First-principles data

Ta2NbB4 in P1; r2SCAN+rVV10 (remark: doubtful: it includes the strain energy of another functional's geometry); energy relative to the composition-weighted average of Ta3B4 and Nb3B4 in their Immm forms -4.921 meV/atom
ordered Ta0.5Nb2.5B4 in C2; r2SCAN+rVV10 (remark: doubtful: it includes the strain energy of another functional's geometry); energy relative to the composition-weighted average of Ta3B4 and Nb3B4 in their Immm forms -3.768 meV/atom